## rocksalt YSe [#225], -0.8% uniaxial strain along [001]
r2SCAN results
density of states within about 0.2 eV of the Fermi level: 0.486 states/eV per atom
mean Fermi velocity: 8.604 10⁵ m/s
energy relative to the unstrained cell: 0.918 meV/atom
uniaxial stress, positive in tension: -1.618 GPa